Calculated properties

C₂H₈CdN₄O₈Re₂S₂ (#2); r2SCAN+rVV10; ΔE(VB1–VB2): 0.10 eV
C₆H₇NO₃ (#11); r2SCAN+rVV10; ΔE(VB1–VB2): 0.60 eV
Cd₃In₂Cl₈ (cadmium indium chloride) (#12); r2SCAN+rVV10; ΔE(VB1–VB2): 0.01 eV
TmWO₄Cl (#2); r2SCAN; ΔE(VB1–VB2): 0.13 eV
Rb₃Sc₃HfS₈ (rubidium scandium hafnium sulfide) (#166); r2SCAN+rVV10; ΔE(VB1–VB2): 0.00 eV
Ba₂Sn(OH)₈ (#14); r2SCAN; ΔE(VB1–VB2): 0.00 eV
CaZr(BO₃)₂ (#148); r2SCAN; ΔE(VB1–VB2): 0.29 eV
Rb₃K₂InBr₆ (rubidium potassium indium bromide) (#12); r2SCAN+rVV10; ΔE(VB1–VB2): 1.35 eV
BiMgCo₃O₈ (bismuth magnesium cobalt oxide) (#166); r2SCAN+U; ΔE(VB1–VB2): 0.08 eV
Na₅TaS₄Br₂ (#38); r2SCAN+rVV10; ΔE(VB1–VB2): 0.18 eV
BaSr₂Sc₂O₆ (barium strontium scandium oxide) (#139); r2SCAN; ΔE(VB1–VB2): 0.01 eV
Bi6ZrO8(PO4)2 (C2); r2SCAN; ΔE(VB1–VB2): 0.10 eV
SrCa₅Te₆ (strontium calcium telluride) (#12); r2SCAN+rVV10; ΔE(VB1–VB2): 0.00 eV
ThNF (#166); r2SCAN; ΔE(VB1–VB2): 1.32 eV
Ba2CaAl2P4 (C2/m); r2SCAN+rVV10; ΔE(VB1–VB2): 0.13 eV
Cs₂MgCdP₂ (cesium magnesium cadmium phosphide) (#115); r2SCAN+rVV10; ΔE(VB1–VB2): 0.00 eV
HgB₂F₆ (#15); r2SCAN+rVV10; ΔE(VB1–VB2): 2.12 eV
In₃Al₅O₁₂ (indium aluminum oxide) (#230); r2SCAN; ΔE(VB1–VB2): 0.00 eV
C₇H₁₂O₄ (#5); r2SCAN+rVV10; ΔE(VB1–VB2): 0.04 eV
MgHg₂CdS₄ (magnesium mercury cadmium sulfide) (#121); r2SCAN+rVV10; ΔE(VB1–VB2): 0.00 eV
Cu₂(SO₄)₃ (#15); r2SCAN; ΔE(VB1–VB2): 0.00 eV
Tl₃LaY₂S₆ (thallium lanthanum yttrium sulfide) (#12); r2SCAN+rVV10; ΔE(VB1–VB2): 1.05 eV
Rb2Ni2PdS4 (Fmmm); r2SCAN; ΔE(VB1–VB2): 0.03 eV
vimsite (CaB₂O₂(OH)₄); r2SCAN; ΔE(VB1–VB2): 0.00 eV